Calculated properties

- Sn substituting for Al at the Σ5 (310)[001] symmetric tilt grain boundary in CsCl-type RuAl, substituting on the most compressed Al site, one solute atom per 0.84 nm²: r2SCAN (remark: not checked against measurements) solute segregation energy, referenced to a substitutional site in bulk RuAl (negative values favour segregation) 0.45 eV